Calculated properties

Calculations on Zr6AlGa2C3 [C2/m] with AM05 (remark: doubtful: it includes the strain energy of another functional's geometry) yield an energy of mixing from Zr2GaC and Zr2AlC in the R-3m structure of 3.979 meV/atom.